Calculations on Hf4PdPt3 in No. 6 with r2SCAN yield a bulk modulus of 182 GPa.
With r2SCAN, we obtain for MnN2O8Sr2 in No. 12 (remark: doubtful) a hole mass (harmonic mean over directions) of 1.628 m_e.
With PBEsol, we obtain for CoRhSiTi in No. 65 a density of states within about 0.4 eV of the Fermi level of 0.654 states/eV per atom.
With r2SCAN, we obtain for Ca2N4SrTe in No. 31 (remark: doubtful: two programs disagree under PBEsol) a refractive index at 589 nm of 2.347.
Calculations on Cl6InNa2Sc in No. 146 (+2.25% axial strain in the [1-100] direction) with PBEsol yield a lattice constant c of 36.19 Å, a density of 2.621 g/cm³, a mean distance to the nearest neighbour of 2.596 Å, a shortest distance from Na to its first shell of neighbours of 2.706 Å, a longest distance from Na to its first shell of neighbours of 3.018 Å and a mean transverse strain of -0.917 %.
With PBEsol, we obtain for Cu2S3Si in No. 8 a volume of 17 Å³ per atom.
With HSE06, we obtain for Cu2HfS4Zn in No. 111 a calculated smallest direct gap of 2.335 eV.
Calculations on C3N2VZr4 in No. 166 with PET-OMAD-S (machine-learned potential) yield a lowest optical phonon at the zone centre (negative if imaginary) of 112.5 cm⁻¹.
With PBEsol+D3(BJ), we obtain for Ca2ZnO3 in P-3m1 a bulk modulus of 147 GPa.
Calculations on Mo2ReS8Sn in No. 6 with HSE06+D3(BJ) yield a density of states within about 0.4 eV of the Fermi level of 0.206 states/eV per atom.
With r2SCAN+SOC, we obtain for AlAu4Mg3 in No. 139 a density of states within about 0.2 eV of the Fermi level of 0.246 states/eV per atom.
Calculations on ordered In0.75Al0.25Sn in No. 65 with MS-PBEl yield a calculated band gap of 0.0 eV.
With r2SCAN, we obtain for Hg3TeSe2 in Cmc21 a formation energy of -0.2 eV per atom.
Calculations on Co4CuNiW2 in No. 129 with MACE-MPA-0 (machine-learned potential) yield a shear modulus (Hill average) of 116.9 GPa, a Young's modulus (Hill average) of 304.3 GPa, an elastic constant C11 of 350.9 GPa, an elastic constant C12 of 208.7 GPa, an elastic constant C13 of 205.1 GPa and an elastic constant C33 of 362.8 GPa.
With PBEsol, we obtain for CoMoPd2 in No. 123 a density of states within about 0.2 eV of the Fermi level of 1.299 states/eV per atom, a mean Fermi velocity of 2.372 10⁵ m/s, a spin polarisation near the Fermi level of 32.05 % and a largest spin moment on one atom of 0.512 μB.
With rVV10, we obtain for Nb2WReS8 in Pmm2 (Pmm2 order with 57% unlike pairs) a volume of 19 Å³ per atom.